r²SCAN predicts that PrRuSi2 (space group P21/m, #11) has a rms displacement at 298 K (Si, a) of 0.075 Å, a rms displacement at 298 K (Si, b) of 0.072 Å and a rms displacement at 298 K (Si, c) of 0.072 Å.
r²SCAN gives Ca2N2F (space group C2/c, #15) a rms displacement at 298 K (F, a) of 0.091 Å, a rms displacement at 298 K (F, b) of 0.143 Å and a rms displacement at 298 K (F, c) of 0.098 Å.